Computed values

Crystal & System & Functional & Remark & Result \\
\hline
glassy 75SiO2-19MgO-6CaO (mol%) & - & r²SCAN & a learned potential made the glass & static dielectric constant 5.357 \\
glassy Al40O60 & nickel at an interstitial site, mean over sites & HSE & this method missed its lab check; a learned potential made the glass & vertical level above valence band (charge 0 to +1) 2.52 eV; vertical level below conduction band (charge 0 to +1) 2.94 eV \\
glassy 59TiO2-41BaO (mol%) & - & r2SCAN+rVV10 & a learned potential made the glass & harmonic heat capacity (500 K) 0.527 J/(g K); harmonic heat capacity (600 K) 0.543 J/(g K) \\
amorphous Si62B31La7 oxynitride with 38% N & - & r2SCAN+rVV10 & a learned potential made the glass & density 2.820 g/cm³; Young's modulus 105.721 GPa; mean coordination of the cations 3.822; mean bond length 1.711 Å; formation energy -2.132 eV/atom \\
glassy 71.8HfO2-14.7La2O3-13.5Al2O3 (mol%) & - & r²SCAN & a learned potential made the glass & static dielectric constant 18.388 \\
glassy 37.4Bi2O3-47.3TiO2-15.3Nb2O5 (mol%) & - & r2SCAN+rVV10 & a learned potential made the glass & density 6.69 g/cm³ \\
glassy 51.5Al2O3-25.8HfO2-22.7SiO2 (mol%) & - & r2SCAN with HSE06's shift & a learned potential made the glass & calculated Tauc gap 5.933 eV; refractive index at 633 nm 1.732 \\
non-crystalline W68Si32 & - & r²SCAN & a learned potential made the glass; this method failed its lab check & total thermal conductivity (600 K) 9.07 W/(m K) \\
amorphous Sb31As12Se52Te5 & - & r2SCAN+rVV10 & a learned potential made the glass & density 5.11 g/cm³ \\
glassy As31Ge26Ga12Se31 & - & r2SCAN+rVV10 & a learned potential made the glass & density 4.82 g/cm³ \\
amorphous Al2SiO5 & interstitial N, mean over sites & HSE & this method missed its lab check; a learned potential made the glass; HSE06 spreads holes too much in silica & vertical level above valence band (charge +1 to 0) 4.13 eV; vertical level below conduction band (charge +1 to 0) 1.61 eV; vertical level above valence band (charge 0 to -1) 5.45 eV; vertical level below conduction band (charge 0 to -1) 0.29 eV; vertical level above valence band (charge -1 to 0) 0.90 eV; vertical level below conduction band (charge -1 to 0) 4.81 eV \\
amorphous Hf52Si32La16 oxide & - & r2SCAN+rVV10 & a learned potential made the glass; this method failed its lab check; its conductivities tend to be low & Allen-Feldman thermal conductivity at 300 K 0.651 W/(m K); thermal diffusivity at 300 K 0.292 mm²/s \\